Calculated properties

| Compound | Symmetry | System | Functional | Remark | Result |
|---|---|---|---|---|---|
| rhombohedral YSc3Ru6Ni2 | R3m | - | SOGGA11 | - | cell volume per atom 16.3 Å^3/atom |
| tetragonal WOCl4 | I4 | - | vdW-DF3-opt1 | - | elastic stiffness constant C33 89.71 GPa; elastic stiffness constant C44 11.33 GPa; Voigt-Reuss-Hill Poisson ratio ν_VRH 0.228 |
| tetragonal MgCd4Se5 | I-4 | - | GGA-PBEsol | - | frequency of the lowest Γ-point optical mode (negative values denote imaginary frequencies) 45.35 cm-1 |
| tetragonal LaScOTe2 | P4/nmm | - | TASK | - | onset energy of strong light absorption (abs. coeff. 10/μm) 2.118 eV; optical reflectivity at a wavelength of 589 nm 29.15 %; real refractive index (589 nm) 3.279; k (589 nm) 0.449; real refractive index (193 nm) 1.873; k (193 nm) 1.323 |
| C6F4BrNO | P21 | - | rVV10 | - | ΔHf -0.51 eV per atom |
| trigonal RbKGeF6 | P312 | - | r²SCAN | - | electron effective mass m* 0.63 mₑ |
| tetragonal ZrRuCoGa | P-42m | - | MACE-MPA-0 (machine-learned potential) | - | ΔHf -0.48 eV per atom |
| In2CS | P-4m2 | - | GGA-PBEsol | doubtful | electron effective mass m* 0.05 mₑ |
| LuCo2Ga2 | I4/mmm | - | PET-OMat-S (machine-learned potential) | - | polycrystalline shear modulus in the Voigt-Reuss-Hill approximation 40.85 GPa; Young's modulus E in the Hill approximation 109.7 GPa; elastic stiffness constant C11 152.0 GPa; elastic stiffness constant C12 88.18 GPa; elastic stiffness constant C13 97.65 GPa; elastic stiffness constant C33 177.3 GPa |
| trigonal PtAuPb2 | P-3m1 | - | PET-OMat-S (machine-learned potential) | without LO-TO splitting | top zone-centre optical mode 151 cm-1 |
| Pb6Cd4Se4TeS5 | Pm | -1.5% uniaxial strain along [100] | HSE | - | length of lattice vector a 7.193 Å; lattice parameter b 4.183 Å; unit cell dimension c 17.28 Å; density 7.409 g cm⁻³; ⟨dNN⟩ 2.877 Å; shortest center-to-vertex distance in the Cd coordination polyhedron 2.664 Å |
| monoclinic La2W2C3 | C2/m | - | WC | - | average DOS within approximately ±0.2 eV of the Fermi level 0.385 states/eV per atom |
| orthorhombic HfZr2N | Immm | - | PET-OMat-S (machine-learned potential) | - | B0 132 GPa |
| triclinic Sn4SiCGe4 | P1 | -0.5% biaxial strain in the (001) plane | r²SCAN | - | cell volume per atom 23.7 Å^3/atom |
| monoclinic MgZnSSe | P2/m | at 9 GPa | GGA-PBEsol | - | cell volume per atom 16.3 Å^3/atom |
| orthorhombic Sr2Cu2O5 | Pbam | +1.2% uniaxial strain along [100] | PET-OMAD-S (machine-learned potential) | - | elastic strain energy 0.658 meV atom⁻¹; tension-positive uniaxial stress 1.442 GPa |